First-principles data

* NiCo2Cu2Al (Imm2): r2SCAN meta-GGA E_form 0.01 eV per atom
* ordered BaSn0.75Ge2.25 (Cm), uniaxially strained by +0.8% along [001]: r2SCAN meta-GGA V/N 26.8 Å³/atom